According to r²SCAN on HSE06 geometries, a Ti-for-Hf substitution neighboring a Zr-for-Hf substitution in baddeleyite-type HfO2 (charge +1, spin 1/2, about C1 symmetry, nucleus: O with 1 Ti at 2.06 Å, 1 Zr at 2.24 Å and 1 Hf at 2.27 Å, with the most spin) has a ¹⁷O quadrupolar coupling constant C_Q of -11.2 MHz and a spin density integrated over the atom's Voronoi cell of 0.691 electrons.
At the r²SCAN on HSE06 geometries level, a N-for-O substitution neighboring a N-for-O substitution in monoclinic ZrO2 (P21/c) (charge +2, spin 1, on the O site with 3 Zr at a mean 2.09 Å and the O site with 3 Zr at a mean 2.09 Å, about C1 symmetry, nucleus: O with 3 Zr at 2.07 to 2.12 Å, 2.67 Å from the atom with the most spin) (remark: the ground state is unsure) shows a ¹⁷O quadrupolar coupling constant C_Q of -0.79 MHz and a spin density integrated over the atom's Voronoi cell of 0.025 electrons.
According to DD-PBE0 on HSE06 geometries, a Mg-for-Al substitution neighboring a Si-for-Al substitution in sapphire (Al2O3) (charge -1, spin 1/2, about C1 symmetry, nucleus: O with 1 Si at 1.73 Å and 3 Al at 1.89 to 2.09 Å, 1.73 Å from the atom with the most spin) (remark: this charge is never the stable one; the sign means little, as η is near 1) has a ¹⁷O quadrupolar coupling constant C_Q of -2.86 MHz.
At the r²SCAN on HSE06 geometries level, N on O's site next to Ta on Hf's site in HfZrO4 (Pc) (polar orthorhombic phase, Hf and Zr in alternate (001) planes, charge -1, spin 1/2, on the O site with 2 Hf and 2 Zr at a mean 2.19 Å, about C1 symmetry, nucleus: O with 1 Hf at 2.13 Å, 2 Zr at 2.13 to 2.19 Å and 1 Ta at 2.24 Å, 2.24 Å from the atom with the most spin) shows a ¹⁷O quadrupolar coupling constant C_Q of 0.69 MHz and a spin density integrated over the atom's Voronoi cell of 0.044 electrons.